Compound & System & Method & Remark & Result \\
\hline
interstitial H near the interface of Si$_{3}$N$_{4}$ on the polar faces of GaN & within amorphous Si$_{3}$N$_{4}$, 0.9 Å from interface 2, where it meets the (000$\bar{1}$) nitrogen face of GaN, attached to 1 N at charge +1 versus 1 Si at charge -1 & HISS & one site in one model; a metastable level in HSE06; the same calculation in HSE06 missed its lab check & energy of the 0/-1 transition level relative to the valence-band edge of GaN 1.71 eV \\
H interstitial defect near the Al$_{2}$O$_{3}$–GaN(0001) interface & interface 2: Al$_{2}$O$_{3}$ on the (000$\bar{1}$) N-terminated face of GaN, site 3.5 Å into the GaN, bonded to 1 N at q = +1, to 3 Ga at q = -1 & TASK & one site in one model; a metastable level in HSE06; the H stays a proton, with its electrons on the stack's own atoms; its depth differs with its charge; the same calculation in HSE06 missed its lab check & energy of the 0/-1 transition level relative to the valence-band edge of GaN 1.20 eV \\
an O vacancy near the interface of SiO2 on the polar faces of GaN & 4.4 Å into the amorphous SiO2 from interface 1, the Ga face, (0001), of GaN against SiO2, at a site bonded to 2 Si & r2SCAN & one site in one model; a metastable level in HSE06; a nearby site is lower; a lower state of another sort isn't counted; the same calculation in HSE06 missed its lab check & energy of the +1/0 transition level relative to the valence-band edge of GaN 0.82 eV \\